r2SCAN on HSE06 geometries run on anatase TiO2 (I41/amd), Cu on Ti's site, charge -2, spin 1/2, about C2v symmetry finished: total copper spin population = 0.70 electrons, total oxygen spin population = 0.26 electrons, total titanium spin population = 0.04 electrons